Calculated properties

compound & symmetry & functional & bulk elastic modulus [GPa] \\
\hline
Ba2AgAu3As4 & P-4m2 & r2SCAN & 74 \\
ordered Y3In0.5Al0.5 & #123 & r2SCAN & 49 \\
lanthanum palladium gallium germanide La2Pd4GaGe3 & #115 & r2SCAN & 116 \\
lanthanum aluminum sulfide La6Al3S14 & #143 & r2SCAN & 62 \\
RbC2N2I3 & Pmmn & r2SCAN+rVV10 & 11 \\
UNCl & #129 & r2SCAN & 85 \\
magnesium hafnium oxide Mg2HfO4 & #12 & r2SCAN & 143 \\
AgMn2InS4 & I-42m & r2SCAN & 60 \\
Sc-Hf-Nb-Co compound ScHf2NbCo8 & #160 & r2SCAN & 178 \\
Sr6CaHf(BO3)6 & R-3 & r2SCAN & 69 \\
Y-Ni-Ir compound Y2NiIr & #11 & r2SCAN & 95 \\
Ag5AsS5 & #12 & r2SCAN & 58 \\
Sr3Hf2ZrAs6 & C2/m & r2SCAN & 74 \\
Mg3Al8 & C2/m & r2SCAN & 72 \\
barium titanium niobium oxide Ba4TiNb3O12 & #229 & r2SCAN+U & 182 \\
GeP7 & #14 & r2SCAN & 31 \\
Ni2RhB & Cmcm & r2SCAN & 253 \\
ordered Rb0.5Na0.5ZnP & #164 & r2SCAN & 43 \\
Sc-Pt compound ScPt2 & #141 & r2SCAN & 188 \\
Ta-Cu-Ga compound TaCuGa2 & #123 & r2SCAN & 160 \\
Sc-Pt-Ga compound Sc2Pt9Ga & #123 & r2SCAN & 226 \\
yttrium rhodium tin arsenide Y3Rh9Sn3As2 & #189 & r2SCAN & 163 \\
titanium tin antimonide Ti10Sn3Sb3 & #189 & r2SCAN & 115 \\
MgAu2F12 & C2/c & r2SCAN & 29 \\